According to r2SCAN+rVV10, Cs$_{3}$Pb$_{2}$Br$_{9}$ [P$\bar{3}$m1] has a mean Bader atomic volume of cesium of 39.9 Å^3, a mean Bader atomic volume of lead of 20.9 Å^3 and a mean Bader atomic volume of bromine of 39.1 Å^3. According to r2SCAN meta-GGA, Sr$_{2}$Pt$_{2}$Si [C2/c] has a mean Bader atomic volume of strontium of 19.0 Å^3, a mean Bader atomic volume of platinum of 28.4 Å^3 and a mean Bader atomic volume of silicon of 20.4 Å^3. According to r2SCAN meta-GGA, Dy$_{3}$BeCrS$_{7}$ [P6$_{3}$] has a mean Bader atomic volume of dysprosium of 15.6 Å^3, a mean Bader atomic volume of beryllium of 2.0 Å^3, a mean Bader atomic volume of chromium of 9.4 Å^3 and a mean Bader atomic volume of sulfur of 25.6 Å^3. According to r2SCAN meta-GGA, HoRhIn [P$\bar{6}$2m] has a mean Bader atomic volume of holmium of 16.5 Å^3, a mean Bader atomic volume of rhodium of 24.4 Å^3 and a mean Bader atomic volume of indium of 21.4 Å^3. At the r2SCAN meta-GGA level, Zn$_{2}$InSbO$_{6}$ [C2/c] shows a mean Bader atomic volume of zinc of 11.5 Å^3, a mean Bader atomic volume of indium of 12.6 Å^3, a mean Bader atomic volume of antimony of 9.4 Å^3 and a mean Bader atomic volume of oxygen of 14.8 Å^3. At the r2SCAN meta-GGA level, GdNi$_{2}$Sn$_{2}$ [P4/nmm] shows a mean Bader atomic volume of gadolinium of 18.7 Å^3, a mean Bader atomic volume of nickel of 16.5 Å^3 and a mean Bader atomic volume of tin of 22.3 Å^3. According to r2SCAN+rVV10, Ag2Sn3I8 [C2/m] has a mean Bader atomic volume of silver of 23.8 Å^3, a mean Bader atomic volume of tin of 25.2 Å^3 and a mean Bader atomic volume of iodine of 46.8 Å^3. At the r2SCAN meta-GGA level, CsLiCeO3 [Cmcm] shows a mean Bader atomic volume of cesium of 34.2 Å^3, a mean Bader atomic volume of lithium of 2.9 Å^3, a mean Bader atomic volume of cerium of 16.5 Å^3 and a mean Bader atomic volume of oxygen of 17.2 Å^3.